Calculated properties

| Compound | Symmetry | System | Theory | Remark | Surface energy per unit area [J/m2] |
|---|---|---|---|---|---|
| NiCu₂Al(100) | No. 119 | d_slab = 5.4 Å | EAM (force field) | - | 1.48 |
| YPt₃As(100) | No. 107 | d_slab = 10.0 Å | HISS | doubtful: it includes the strain energy of another functional's geometry | 1.56 |
| Ta₈Pd(100) | No. 139 | d_slab = 14.4 Å | EAM (force field) | - | 2.54 |
| Ba₂Cd(110) | No. 139 | d_slab = 11.9 Å | PBEsol+SOC | - | 0.42 |
| CaSc4Ga5 | P4/mmm | (110) surface, 4.8 Å film | r2SCAN-L | doubtful: it includes the strain energy of another functional's geometry | 1.02 |
| In₂TeS(110) | No. 31 | d_slab = 12.5 Å | PET-MAD-S 1.6 (machine-learned potential) | - | 0.25 |
| MnFeAs(101̄0) | No. 189 | d_slab = 10.7 Å | r2SCAN meta-GGA | - | 1.34 |
| PtCu6 | R-3m | (10-11) surface, 3.5 Å film | HSE06 hybrid DFT | doubtful: it includes the strain energy of another functional's geometry | 1.39 |
| SrTaIr(100) | No. 129 | d_slab = 4.5 Å | GGA-PBEsol | - | 1.38 |
| BaO₃(010) | No. 41 | d_slab = 10.7 Å | optB88-vdW | - | 0.55 |
| Ti2PtSi2 | P4/mbm | (100) surface, 12.4 Å film | PET-MAD-S 1.6 (machine-learned potential) | - | 2.10 |
| TaNbInC | P-6m2 | (11-20) surface, 4.7 Å film | SG4 | doubtful: it includes the strain energy of another functional's geometry | 2.52 |